Simulation summary

Calculations on the reaction Ti-O + H2 → Ti-H + H-O of one molecule with one Ti-O bond in TiO$_2$ (amorphous) (prior to adsorption, one representative bond of length 1.92 Å between the Ti to be attacked (bound to 6 O) and the leaving O (bound to 3 Ti, at 102° and 160° to the bond)) with r2SCAN+rVV10 (remark: a learned potential made the glass) yield a net atomic charge on the attacked Ti (Bader) of 2.32 e and a Bader effective charge of the departing O atom of -1.20 e.